First-principles data

amorphous oxide with a metal composition of In:Ga:Zn = 1:4:1, O atom (bonded to 3 Ga; 1.79 Å from the defect) at an O vacancy (charge 0; the missing O was bonded to 3 Ga; nearest metals Ga at 1.4 Å, Ga at 1.7 Å, Ga at 2.0 Å, Ga at 3.3 Å and Ga at 3.7 Å) | HSE06 on r2SCAN geometries (remark: such values missed their lab check; a learned potential made the glass; includes a lasting rearrangement of the glass) | ¹⁷O quadrupole coupling C_Q (eQV_zz/h): 6.29 MHz